DFT results

PBE predicts that Sc2AlN3 [P-3m1] has a lowest zone-centre optic mode frequency (negative when imaginary) of 176.8 cm-1.
PBEsol gives hexagonal intermetallic LaFeNi₄ [P6̄m2] ((112̄0) plane strained biaxially by -1.2%) a unit-cell edge length a of 4.928 angstrom, a lattice parameter c of 3.868 angstrom, a density ρ of 8.664 g/cm3, a mean NN distance of 2.471 angstrom, a shortest center-to-vertex distance in the Fe coordination polyhedron of 2.393 angstrom and a distance from Fe to its farthest first-shell neighbor of 2.414 angstrom.
WC gives a sheet of BaGeO2 (remark: doubtful: the pseudopotential, basis or grid may have caused an error) a CBM depth below vacuum of 0.4 eV.
WC predicts that β-CuAlO₂ ((010) plane strained biaxially by +1%) has a calculated minimum direct energy gap of 0.699 eV.
r2SCAN predicts that monoclinic TaNb₂AsO₁₀ [Pm] has a directionally averaged hole effective mass (harmonic mean) of 1.718 m_0.
r2SCAN predicts that monoclinic Nb₃WO₈ (niobium tungsten oxide) [P2/m] ((001) plane strained biaxially by -2%) has a mean density of states in a window of roughly ±0.4 eV centred on EF of 0.388 states/eV per atom, an E_strain of 8.834 meV atom⁻¹ and an average in-plane stress (tensile positive) of -6.068 GPa.
PBE gives orthorhombic intermetallic ScMnCo [Imma] (remark: not the ground state) a mean density of states in a window of roughly ±0.2 eV centred on EF of 0.915 states/eV per atom, a spin polarization P close to the Fermi level of 5.33 % and a largest atomic spin magnetic moment of 0.908 Bohr magnetons.
PBEsol gives bcc Fe [Im-3m] (-3.6% uniaxial strain along [001]) a mean density of states in a window of roughly ±0.2 eV centred on EF of 0.960 states/eV per atom, an avg. Fermi velocity vF of 4.119 10⁵ m/s, a spin polarization P close to the Fermi level of 43.20 %, a largest atomic spin magnetic moment of 2.071 Bohr magnetons, an E_strain of 10.37 meV atom⁻¹ and a longitudinal stress in uniaxial tension (+) or compression (−) of -8.483 GPa. Measurements on unstrained Fe (bcc, Im-3m) find an ordered moment of 2.2 μB (for Fe, 0 K, neutron diffraction).
LDA predicts that trigonal TiS₂ (titanium sulfide) [P3̄m1] has a mean density of states in a window of roughly ±0.2 eV centred on EF of 0.206 states/eV per atom and an avg. Fermi velocity vF of 3.545 10⁵ m/s.
PBEsol predicts that orthorhombic ordered TaSi₀.₅Ge₁.₅ [Amm2] has a mean density of states in a window of roughly ±0.2 eV centred on EF of 0.286 states/eV per atom.
PBE predicts that rhombohedral TiVO₃ (titanium vanadium oxide) [R3c] ((112̄0) plane strained biaxially by -2.4%) has an εzz (z normal to the (112̄0) plane) of 1.180 %.
PET-OMat-S (machine-learned potential) predicts that Sc3Zn [Pm-3m] has a cell volume per atom of 21 Å3/atom.